Simulation summary

With DFT-r2SCAN, we obtain for a neutral Cd vacancy (site 1 of 2) in Mg2Cd2ZnTe5 in Cm (30-atom cell, from the pure elements) a ΔEf of 3.16 eV. Calculations on neutral antisite Ta on the Nb sublattice (Ta_Nb) (site 1 of 3) in orthorhombic Nb₃TaN₄ in Pmm2, #25 (32-atom cell, from the pure elements) with DFT-PBEsol yield a ΔEf of 0.03 eV.